DFT results

CsCl-type TiCu by SevenNet-0 (machine-learned potential) -> ΔE relative to C2/m -13.61 meV per atom
MgAg2 (Cmcm) by EAM (force field) -> ΔE relative to C2/m 7.68 meV per atom
tantalum(V) oxide (Pbam, no. 55) by SevenNet-l3i5 (machine-learned potential) -> ΔE relative to C2/m -37.17 meV per atom
lithium copper oxide (LiCuO₂) (Cmcm, no. 63) by PBE (remark: doubtful: it includes the strain energy of another functional's geometry) -> ΔE relative to C2/m 45.88 meV per atom
cadmium metastannate (Pnma, no. 62) by MACE-MPA-0+D3(BJ) (machine-learned potential) -> ΔE relative to C2/m -90.92 meV per atom
TiO (P-62m) by SCAN (remark: doubtful: it includes the strain energy of another functional's geometry) -> ΔE relative to C2/m -62.93 meV per atom
intermetallic Al₂Cu (P4/mmm, no. 123) by EAM (force field) -> ΔE relative to C2/m 276.0 meV per atom
ordered Mg₀.₅Zn₀.₅O (P3m1, no. 156) by LDA (VWN) (remark: doubtful: it includes the strain energy of another functional's geometry) -> ΔE relative to C2/m 19.11 meV per atom
orthorhombic tungsten diphosphide by MACE-MPA-0 (machine-learned potential) -> ΔE relative to C2/m -20.67 meV per atom
niobium diarsenide (Pa3̄, no. 205) by PBE (remark: doubtful: it includes the strain energy of another functional's geometry) -> ΔE relative to C2/m 699.1 meV per atom
ordered Sc₀.₅Al₀.₅N (I4₁/amd, no. 141) by PBE -> ΔE relative to C2/m -13.56 meV per atom
bismuth(I) iodide (Fm3̄m, no. 225) by PBE (remark: doubtful: it includes the strain energy of another functional's geometry) -> ΔE relative to C2/m 568.3 meV per atom
niobium titanium oxide (NbTi₃O₈) (P6₃mc, no. 186) by PBEsol -> ΔE relative to C2/m 72.15 meV per atom
bismuth diselenide (P6₃/mmc, no. 194) by PBE (remark: doubtful: it includes the strain energy of another functional's geometry) -> ΔE relative to C2/m 239.7 meV per atom
M'-YTaO4 (P2/c) by r2SCAN (remark: doubtful: it includes the strain energy of another functional's geometry) -> ΔE relative to C2/m -97.92 meV per atom
ilmenite magnesium titanium trioxide by rigid-ion Morse (force field) -> ΔE relative to C2/m -46.63 meV per atom
aluminium oxide (R3m, no. 160) by PBEsol -> ΔE relative to C2/m 70.01 meV per atom
rutile (titanium(IV) oxide) by GFN1-xTB (tight binding) -> ΔE relative to C2/m 8.28 meV per atom
ordered PbS₀.₅Se₀.₅ (R3̄m, no. 166) by rSCAN -> ΔE relative to C2/m -1.53 meV per atom
ordered Mg₀.₇₅Zn₀.₂₅O (P4/mmm, no. 123) by SevenNet-l3i5+D3(BJ) (machine-learned potential) -> ΔE relative to C2/m 2.18 meV per atom
aluminum orthotantalate (Pbcn, no. 60) by MACE-MPA-0 (machine-learned potential) -> ΔE relative to C2/m 12.79 meV per atom
rhombohedral lithium metaniobate (R3c, no. 161) by PBE (remark: doubtful: it includes the strain energy of another functional's geometry) -> ΔE relative to C2/m -38.92 meV per atom
ordered Zr₀.₅Ti₀.₅N (P4/mmm, no. 123) by PET-OMAD-S (machine-learned potential) -> ΔE relative to C2/m 14.50 meV per atom
trigonal Se (P3221) by PBE+D3(BJ) -> ΔE relative to C2/m -97.98 meV per atom
eta2-AlCu, initially P1̄ by PBE+D3(BJ) (remark: doubtful: it includes the strain energy of another functional's geometry) -> ΔE relative to C2/m -1.01 meV per atom
rhombohedral double perovskite Ba₂BiTaO₆ by PBE -> ΔE relative to C2/m 0.40 meV per atom